r2SCAN meta-GGA gives Al3Re5 (space group P4/mmm) a bulk modulus of 252 GPa.

r²SCANh gives Ni7O8 (space group Fm-3m) a computed band gap of 2.06 eV.

r2SCAN meta-GGA gives CuGaS2 (space group Pca21) a density of 4.41 g/cm³, an energy above competing phases of -64 meV/atom and a cohesive energy of 3.87 eV/atom. Experimentally, CuGaS2 (chalcopyrite, I-42d) has a density of 4.38 g/cm³ (298 K).

r2SCAN meta-GGA gives a (101) slab of BiRa2O4 (space group I4/mmm) a surface energy of 0.50 J/m2.

HSE06 hybrid DFT gives LiHfZrIr2CuSn2 (space group R3m) a computed band gap of 1.03 eV.

r2SCAN meta-GGA gives lead(II) oxide (space group Ibam) a shear modulus of 10 GPa and a Young's modulus of 26 GPa.

HSE06 hybrid DFT predicts that indium monosulfide (space group R-3m) has a computed band gap of 0.70 eV. As measured, InS (β, orthorhombic, Pnnm) has a band gap of 2.07 eV (indirect).

r2SCAN meta-GGA gives Zr5Si3B (space group P63/mcm) a net magnetic moment of 0.00 μB/atom.

r²SCAN+rVV10 gives a (10-16) slab of 4H-gallium arsenide a surface energy of 0.94 J/m2. When GaAs (zinc-blende, F-43m) is measured, the surface energy is 0.86 J/m² ((110) face).

r²SCAN+rVV10 gives AlCdCuAgSe4 (space group I-4) a least plasma energy over polarisations of 2.07 eV, a ratio of the second-greatest to the greatest of the three principal plasma energies of 1, a share of sunlight that a flat surface absorbs of 74 %, a transmittance of daylight through a film 10 nm thick of 89 %, a plasmonic quality −ε1/ε2 at 1064 nm of 0.96 and a reflectance at 1064 nm of 49 %.

Boltzmann equation in PET-MAD, on a structure that the potential relaxed and DFT didn't gives Mg11Ba2Tl2Sb2F34 (space group P-1) (temperature: 300) a share of the lattice thermal conductivity that is tunnelling between modes at 300 K by the Boltzmann equation in a learned potential of 55.37 %, a share of the heat-carrying phonons' scattering that is by four-phonon collisions at 300 K by the Boltzmann equation in a learned potential of 7.1 %, a free path beyond which half of the heat is carried at 300 K by the Boltzmann equation in a learned potential of 6.9 nm, a lattice thermal conductivity along a at 300 K by the Boltzmann equation in a learned potential of 1.33 W/(m K), a lattice thermal conductivity along b at 300 K by the Boltzmann equation in a learned potential of 1.22 W/(m K) and a lattice thermal conductivity along c at 300 K by the Boltzmann equation in a learned potential of 1.20 W/(m K).

r2SCAN meta-GGA gives Ni4Be2GeSi (space group P4/mmm) a bulk modulus of 203 GPa.

r²SCAN+U with independent particles and r²SCAN+U's gap predicts that Mo2WO6 (space group P-31m) has a spread of the onset of absorption between polarisations of 0.02 eV, an electronic permittivity by independent particles of 8.06, an absorption coefficient at 589 nm of 10.42 per μm and a limiting solar efficiency of a film 30 nm thick of 15.1 %.

r²SCAN+U predicts that a (211) slab of GeV2O4 (space group Fd-3m) has a surface energy of 1.12 J/m2.

r2SCAN meta-GGA gives Tl2WO6Te (space group P213) a formation energy of -1.52 eV/atom.

HSE06 hybrid DFT gives ScZn2CuO4 (space group P-3m1) a computed band gap of 2.77 eV.